r2SCAN+U run on Tl2Fe(SO4)2·6H2O in P21/c finished: energy separation to the next valence band of the same spin = 0.00 eV, absolute energy difference between the majority- and minority-spin VBMs = 1.41 eV
r2SCAN+U run on triclinic RaFe2F7 in #2 finished: energy separation to the next valence band of the same spin = 0.14 eV, absolute energy difference between the majority- and minority-spin VBMs = 1.76 eV